Computed values

r2SCAN+rVV10 predicts that the reaction C7H15F3NSi* → CH2* + C6H13F3NSi* at a full inhibitor layer of (dimethylamino)dimethyl(3,3,3-trifluoropropyl)silane (bound by SiMe2(C2H4CF3)(NMe2) → SiC7H15NF3* + ½ H2; 1.9 per nm²) on bare (0001) face of ruthenium (1.57 nm² supercell) (remark: this method missed its lab check on layers' densities and losses; the products may lie far above their lowest places) has a reaction energy excluding product desorption of -0.31 eV.
rev-vdW-DF2//r2SCAN+rVV10 gives the reaction F* + Hf(NMe2)4 → NMe2* + HfF(NMe2)3 (Hf(NMe2)4 = tetrakis(dimethylamido)hafnium) on amorphous HfO2 with 6.7 F per nm² (1.19 nm² cell) (remark: r2SCAN+rVV10 missed its lab check on barriers; crowded by its periodic images; one patch of a glass that a learned potential made; the slab has a lower form) an activation energy from the adsorbed state of 0.56 eV and a ΔE_TS (vs. separated reactants) of -1.74 eV.
r2SCAN+rVV10 gives MoCl5 adsorbed on a full inhibitor layer of isopropanol (bound by iPrOH → C3H7O* + ½ H2; 5.0 per nm²), less one molecule per cell, on bare TiN(100) (1.78 nm² cell) (remark: not checked against measurements) an energy of molecular adsorption, with negative values meaning bound of -3.96 eV.
rev-vdW-DF2//r2SCAN+rVV10 predicts that the reaction [C2H5O]* + MoO2Cl2 → Cl* + [C2H5O]MoO2Cl* at a full inhibitor layer of ethanol (bound by EtOH → C2H5O* + ½ H2; 6.7 per nm²), less one molecule per cell, on bare W(110) (1.48 nm² cell) (remark: not checked against measurements; the reference layer relaxed to a lower form; the top may be a constrained point on the way into the layer) has a ΔE_TS (vs. separated reactants) of -0.17 eV.
transition-state theory on optB88-vdW//r2SCAN+rVV10 predicts that the reaction Ru(tmm)(CO)3 → Ru(tmm)(CO)3* (between the inhibitors; Ru(tmm)(CO)3 = tricarbonyl(trimethylenemethane)ruthenium) at a full inhibitor layer of (dimethylamino)trimethylsilane (bound by SiMe3(NMe2) → SiC5H14N* + ½ H2; 2.0 per nm²) on bare (110) face of molybdenum (surface cell area 1.54 nm², p = 10 Pa) (remark: not checked against measurements; from a constrained structure, not a true saddle; the inhibitors move aside, over an unknown barrier; the top may be a constrained point on the way into the layer; with estimated vibrations) has a common logarithm of the rate coefficient for the reverse process (per second) at 250 °C of -28.2 and a base-10 logarithm of the reactive sticking coefficient, 250 °C of -7.4.
transition-state theory on HSE06-D3(BJ)//r2SCAN+rVV10 gives H2O adsorbed on a full inhibitor layer of trimethoxy(phenyl)silane (bound by SiPh(OMe)3 + H* → SiC8H11O2* + CH4O; 2.1 per nm²) on amorphous SiO2 with 4.1 OH per nm² (1.45 nm² cell, gas at 10 Pa) (remark: r2SCAN+rVV10 missed its lab check on layers' densities and losses; one patch of a glass that a learned potential made; the slab has a lower form) a log10(θ) at adsorption-desorption equilibrium for the intact molecule, 250 °C, reactions ignored of -6.6.
r2SCAN+rVV10 predicts that MoO2Cl2 adsorbed on Si(100)-(2×1), with one H on each dimer atom (1.18 nm² cell) (remark: a lower, reacted state exists) has an entropy of adsorption in the harmonic approximation at 250 °C and 1 bar of -163 J/(mol K).
transition-state theory on optB88-vdW//r2SCAN+rVV10 gives HfCl4 adsorbed on a full inhibitor layer of diethyl disulfide (bound by Et2S2 → 2 C2H5S*; 2.7 per nm²), less one molecule per cell, on bare (111) face of copper (surface cell area 1.48 nm², p = 10 Pa) (remark: not checked against measurements; the inhibitors move aside, over an unknown barrier; the reference layer relaxed to a lower form; with estimated vibrations) a log10(θ) at adsorption-desorption equilibrium for the intact molecule, 250 °C, reactions ignored of 0.0.
ωB97M-V//r2SCAN+rVV10 gives tetrakis(dimethylamido)zirconium adsorbed on a full inhibitor layer of aniline (bound by aniline + OH* → C6H6N* + H2O; 2.3 per nm²) on hydroxylated m-ZrO₂(1̄11) with 4.5 bridging OH/nm² (1.33 nm² supercell) (remark: not checked against measurements) an energy of molecular adsorption, with negative values meaning bound of -1.09 eV.
HSE06-D3(BJ)//r2SCAN+rVV10 gives HfCl4 adsorbed on a full inhibitor layer of pyridine (bound by pyridine → C5H4N* + H*; 2.0 per nm²) on a-MoO₃ with 4.1 OH/nm² (Mo native oxide model) (1.46 nm² supercell) (remark: not checked against measurements; its electronic state is in doubt; one patch of a glass that a learned potential made) an energy of molecular adsorption, with negative values meaning bound of -2.21 eV.
r2SCAN+rVV10 gives the reaction O-H* + Hf(NEtMe)4 → O-Hf(NEtMe)3* + HNEtMe (Hf(NEtMe)4 = tetrakis(ethylmethylamido)hafnium) on OH-terminated 4H-SiC(0001) (one OH per surface Si atom) (1.80 nm² supercell) (remark: this method missed its lab check on barriers; on the hexagonally stacked one of this polytype's two terraces) an activation energy from the adsorbed state of 0.16 eV and a ΔE_TS (vs. separated reactants) of -0.66 eV.
ωB97M-V//r2SCAN+rVV10 gives the reaction MoO2Cl2 → MoO2Cl* + Cl* on OH-terminated hexagonal La₂O₃(0001) at a coverage of 10.0 OH nm⁻² (1.20 nm² supercell) (remark: r2SCAN+rVV10 missed its lab check on barriers; a higher saddle may lie on the way; an unconfirmed saddle; includes a surface proton's move; other bonds change too; the slab has a lower form; the surface has many forms, and lower ones may exist) an activation energy from the adsorbed state of 0.11 eV.
transition-state theory on optB88-vdW//r2SCAN+rVV10 predicts that the reaction MoO2Br* + H2 → MoHOBr(OH)* on copper native-oxide model Cu₂O(100) (5.6 bridging OH nm⁻²) with the O-MoO₂Br* formed by O-H* + MoO₂Br₂ → O-MoO₂Br* + HBr (surface cell area 1.43 nm², p = 10 Pa) (remark: not checked against measurements; a lower path may exist; the path was followed in a higher electronic state; with estimated vibrations) has a log10(k/s⁻¹) from the adsorbed state at 250 °C of -4.7.
r2SCAN+rVV10 gives a full inhibitor layer of bis(dimethylamino)dimethylsilane (bound by SiMe2(NMe2)2 + H* → SiC4H12N* + C2H7N) on native cobalt oxide, modelled as wurtzite CoO(0001) with 5.7 bridging OH/nm² (1.40 nm² slab cell, inhibitor loading 2.8 molecules/nm²) (remark: this form may be reached only by further steps) a largest opening diameter after removal of the most weakly bound molecule of 3.9 Å, a θ_vdW of 0.99, a largest opening diameter of 0.4 Å and a mean height of the topmost atoms of the molecules above the surface of 4.3 Å.
transition-state theory on optB88-vdW//r2SCAN+rVV10 predicts that 3-hexyne adsorbed on bare cubic-phase TaN(100) with a distortion (1.54 nm² supercell) (remark: not checked against measurements; a structure isn't fully relaxed; its electronic state is in doubt; the ideal slab's distortion is peculiar to this cell) has an E_a(molecular desorption, 250 °C) in the Arrhenius rate law of 2.18 eV, a log10 of the first-order rate constant for molecular desorption in s⁻¹ at 150 °C of -7.8, a log10 of the first-order rate constant for molecular desorption in s⁻¹ at 250 °C of -2.8, a log10 of the first-order rate constant for molecular desorption in s⁻¹ at 350 °C of 0.6 and a log10 of the first-order rate constant for molecular desorption in s⁻¹ at 450 °C of 3.0.
transition-state theory on ωB97M-V//r2SCAN+rVV10 predicts that H2 adsorbed on β-Si3N4(0001) with 6.0 OH and 6.0 NH per nm², carrying the product of O-H* + Mo(NtBu)2(NMe2)2 → O-Mo(NtBu)2(NMe2)* + HNMe2 (surface cell area 1.50 nm², p = 10 Pa) (remark: not checked against measurements; the precursor's own reaction is doubtful; the slab has a lower form) has a log10(θ) at adsorption-desorption equilibrium for the intact molecule, 250 °C, reactions ignored of -7.7.